DFT results

Compound  Space group  Case  Theory  Remark  Result
hydroxylated monoclinic HfO2(-111), with 2.3 terminal OH and 2.3 bridging OH per nm²  -  band of the symmetric stretch of H bonded to Hf and Si (mixed with the antisymmetric stretch of H bonded to Hf and Si; 2 modes per cell) at the reacting site after the step O-H* + SiH3(NSi2H6) → O-SiH3* + disilazane, 1.3 nm² cell  r2SCAN+rVV10  such values missed their lab check in r2SCAN+rVV10; the product may have lower forms  intensity-weighted centroid of the harmonic frequencies 1325 1/cm; harmonic frequency with H replaced by D 955 1/cm
HfSiO4  I41/amd  F on O's site next to a vacancy of Hf, charge -1, C1 symmetry, local vibrational mode: the highest of 3 found about its light atoms, mainly a stretch of Si-F, in a phonon gap  PBEsol at r2SCAN's lattice  its lab check passed, but had no case like this  harmonic wavenumber 810 1/cm
3C-silicon carbide  -  (C_Si–H_i) defect complex, 3C polytype, charge 0, C3v symmetry, local vibrational mode: the 2nd highest of 5, a bend or wag of H across its bond to C, 2-fold degenerate  HSE06 at r2SCAN's lattice  may lie within the host's longitudinal optical band  harmonic wavenumber 1003 1/cm
α-gallium(III) nitride  -  (Ca_Ga–Si_Ga) defect complex, charge 0, C1 symmetry, local vibrational mode: the 4th highest of 9, mostly of atoms other than the defect's Si  r2SCAN meta-GGA  may lie within the host's longitudinal optical band  harmonic wavenumber 761 1/cm; harmonic wavenumber for ²⁸Si → ³⁰Si isotopic substitution at the Si atom of the defect 759 1/cm
AlN(10-10) surface with each top-layer Al capped by one OH and each top-layer N by one H  -  gain peak (mostly the O-H stretch of weakly hydrogen-bonded OH bonded to Al) in the infrared difference spectrum (after less before, reacting groups only, field normal to the surface, 20 cm-1 line width) of the step O-H* + Hf(NMe2)4 → O-Hf(NMe2)3* + HNMe2, 0.9 nm² surface cell  r2SCAN+rVV10  noisy force constants; the product may have lower forms  harmonic wavenumber 3802 1/cm
hydroxylated α-Al2O3(0001) with a bridging OH density of 15.3 nm⁻²  -  band of the O-H stretch of hydrogen-bonded OH bonded to Hf (one mode per cell) at the reacting site after the step O-H* + O-Hf(OH)3* → (O)2Hf(OH)2* + H2O (earlier: HfCl4 binds at O-H and loses Cl as HCl, then H2O replaces the grafted group's Cl with OH, releasing HCl (three times)), 1.4 nm² surface cell  DFT (PBEsol)  such values missed their lab check in r2SCAN+rVV10; the product may have lower forms  harmonic wavenumber 3530 1/cm
alpha-quartz GeO2  P3121  Al on Ge's site next to Si on Ge's site, charge -1, C1 symmetry, local vibrational mode: the highest of 11, mainly a stretch of O-Si  RPBE at r2SCAN's lattice  its lab check passed, but had no case like this  harmonic wavenumber 1052 1/cm
uncovered (110) face of molybdenum  -  band of the rock of CH3 bonded to Mo and Si (the 3rd highest in wavenumber of 3 such; one mode per cell) at the reacting site before the step Cl* + SiMe3* → SiMe3Cl (earlier: SiMe3Cl dissociates at its bond to Cl), 1.1 nm² surface cell  DFT (PBEsol)  such values missed their lab check in r2SCAN+rVV10  harmonic wavenumber 674 1/cm
uncovered (111) face of iridium  -  band of the rock of CH3 bonded to Si (mixed with the antisymmetric Si-C stretch of CH3 bonded to Si; the 2nd highest in wavenumber of 3 such; 2 modes per cell) at the reacting site after the step SiMe3* → SiMe2* + Me* (earlier: SiMe3(NMe2) dissociates at its bond to NMe2), 1.0 nm² surface cell  r2SCAN+rVV10  such values missed their lab check in r2SCAN+rVV10; the product may have lower forms  intensity-weighted centroid of the harmonic frequencies 738 1/cm; harmonic frequency with H replaced by D 609 1/cm
β-Si3N4(0001) with 6.0 NH2/nm² and 6.0 NH/nm²  -  band of the symmetric N-H stretch of NH2 bonded to Hf (the higher in wavenumber of 2 such; one mode per cell) at the reacting site before the step N-HfCl(NH2)2* + NH3 → N-Hf(NH2)3* + HCl (earlier: HfCl4 binds at N-H and loses Cl as HCl, then NH3 replaces the grafted group's Cl with NH2, releasing HCl (twice)), 1.5 nm² surface cell  rev-vdW-DF2  such values missed their lab check in r2SCAN+rVV10  harmonic wavenumber 3387 1/cm
monoclinic zirconium oxide  -  (Si_Zr–V_Zr) defect complex, charge -4, C1 symmetry, local vibrational mode: the highest of 3, mainly a stretch of O-Si  r2SCAN meta-GGA  its lab check passed, but had no case like this  harmonic wavenumber 1078 1/cm; harmonic wavenumber for ²⁸Si → ³⁰Si isotopic substitution at the Si atom of the defect 1065 1/cm; harmonic LVM frequency with one ¹⁶O located 1.58 Å from the defect Si replaced by ¹⁸O 1056 1/cm
zinc blende aluminum arsenide  F-43m, no. 216  (O_As–Si_Al) defect complex, charge 0, C3v symmetry, local vibrational mode: the 7th highest of 8, shared by the defect's O and Si, in a phonon gap  r2SCAN meta-GGA  its lab check passed, but had no case like this  harmonic wavenumber 272 1/cm; harmonic LVM frequency with the defect's ¹⁶O replaced by ¹⁸O 267 1/cm; harmonic wavenumber for ²⁸Si → ³⁰Si isotopic substitution at the Si atom of the defect 268 1/cm